Simulation summary

- wurtzite GaN (P63mc), Fe on Ga's site next to P on N's site, in its lowest form at each charge: DD-r²SCAN (remark: not checked against measurements) lowest principal value of the elastic dipole (positive if it expands the crystal) (charge -1, Fermi level at the valence band top) 20.0 eV, middle principal value of the elastic dipole (positive if it expands the crystal) (charge -1, Fermi level at the valence band top) 21.1 eV, highest principal value of the elastic dipole (positive if it expands the crystal) (charge -1, Fermi level at the valence band top) 21.2 eV
- monoclinic hafnium(IV) oxide, defect pair of a substitutional Lu impurity at the Hf site and a substitutional Nb impurity at the Hf site, in its lowest form at each charge: r2SCAN (remark: the supercell may bias an open shell's anisotropy; not checked against measurements) lowest principal value of the elastic dipole (positive if it expands the crystal) (charge -1, Fermi level at the valence band top) 2.5 eV, middle principal value of the elastic dipole (positive if it expands the crystal) (charge -1, Fermi level at the valence band top) 3.8 eV, highest principal value of the elastic dipole (positive if it expands the crystal) (charge -1, Fermi level at the valence band top) 7.9 eV
- 4H-carborundum, defect pair of a substitutional B impurity at the C site and a substitutional Ga impurity at the Si site, in its lowest form at each charge: r2SCAN (remark: not checked against measurements) lowest principal value of the elastic dipole (positive if it expands the crystal) (charge 0) 2.7 eV, middle principal value of the elastic dipole (positive if it expands the crystal) (charge 0) 16.7 eV, highest principal value of the elastic dipole (positive if it expands the crystal) (charge 0) 17.7 eV